First-principles data

With r2SCAN+rVV10, we obtain for SiHMe3 adsorbed on bare W(110) (not dissociated, surface concentration 0.88E14 cm-2) (remark: this method missed its lab check; at best metastable, as a reacted form is lower in r2SCAN+rVV10) an adsorption energy (negative if bound) of -0.50 eV.
With r2SCAN+rVV10//rev-vdW-DF2, we obtain for Al(CH3O)(CH3)2 adsorbed on Al-terminated Al3Ta(110) (remark: the same calculation in rev-vdW-DF2 missed its lab check) an adsorption energy (negative if bound) of -2.24 eV and a formation energy (against Al(s), CH4(g), H2O(g) and H2(g)) of -0.36 eV.
With rev-vdW-DF2, we obtain for NMe3 adsorbed on TiN(111), with a full layer of NH in the places of the next N (not dissociated, surface concentration 1.08E14 cm-2) (remark: not checked against measurements; an idealized termination) an adsorption energy (negative if bound) of -0.42 eV.
With RPBE//rev-vdW-DF2, we obtain for atomic Cl adsorbed on Ir(111) precovered with 9.7 O per nm² (1.03 nm² cell) (remark: the same calculation in rev-vdW-DF2 missed its lab check on clean surfaces; the layer rearranges into a higher form than its reference, and a lower one may exist; the search may have missed a lower arrangement of the layer) an adsorption energy (negative if bound) of -1.83 eV and a change in adsorption energy from the clean surface (positive if weaker) of 0.74 eV.
Calculations on Rh(CH2CHCH2)3 adsorbed on Rh(111) precovered with 5.7 CO per nm² (1.57 nm² cell) with r2SCAN+rVV10//rev-vdW-DF2 (remark: the same calculation in rev-vdW-DF2 missed its lab check on clean surfaces; the slab's lower magnetic state isn't used) yield an adsorption energy (negative if bound) of -2.71 eV.
Calculations on SiH3(NiPr2) adsorbed on bare θ-TaN(0001), ending in Ta (not dissociated, surface concentration 1.12E14 cm-2) with vdW-DF2 (remark: the same calculation in r2SCAN+rVV10 missed its lab check; the surface is metastable, as it has a lower form; at best metastable, as a reacted form is lower in r2SCAN+rVV10) yield an adsorption energy (negative if bound) of -1.88 eV.
With vdW-DF2, we obtain for BuNH2 adsorbed on bare RuO2(110) (coverage 0.85 per nm², intact) (remark: the same calculation in r2SCAN+rVV10 missed its lab check) an adsorption energy (negative if bound) of -2.11 eV.
With HSE06-D3//r2SCAN+rVV10, we obtain for iPrOH adsorbed on hydroxylated hexagonal La2O3(0001), with 10.0 OH per nm² (not dissociated, surface concentration 0.83E14 cm-2) (remark: not checked against measurements; one of several forms of this termination; the surface is metastable, as it has a lower form) an adsorption energy (negative if bound) of -1.21 eV.
Calculations on H2S on the SrO-terminated, hydroxylated tetragonal SrTiO3(001) surface (3.3 nm⁻² OH bridging two Sr atoms, 3.3 nm⁻² lattice OH) (not dissociated, surface concentration 0.83E14 cm-2) with RPBE-D3//r2SCAN+rVV10 (remark: not checked against measurements; the real surface's reconstruction is left out; the surface is metastable, as it has a lower form; at best metastable, as a reacted form is lower in r2SCAN+rVV10) yield an adsorption energy (negative if bound) of -0.58 eV.
Calculations on SiMe(NMe2)3 adsorbed on α-cristobalite SiO2(101) with 4.9 single silanols per nm² (coverage 0.61 per nm², intact) with ωB97M-V//r2SCAN+rVV10 (remark: the same calculation in r2SCAN+rVV10 missed its lab check) yield an adsorption energy (negative if bound) of -1.00 eV.
With r2SCAN+rVV10, we obtain for SiH2(NEt2)2 adsorbed on bare CoSi2(111), ending in a Si-Co-Si trilayer (not dissociated, surface concentration 0.91E14 cm-2) (remark: not checked against measurements; partly dissociated, with a bond stretched by over 18%; at best metastable, as a reacted form is lower in r2SCAN+rVV10) an adsorption energy (negative if bound) of -2.27 eV.
Calculations on CH3I/RuAl(100) (Al-terminated) with RPBE//rev-vdW-DF2 (remark: the same calculation in rev-vdW-DF2 missed its lab check) yield an adsorption energy (negative if bound) of -0.03 eV and a formation energy (against CH4(g), HI(g) and H2(g)) of 0.70 eV.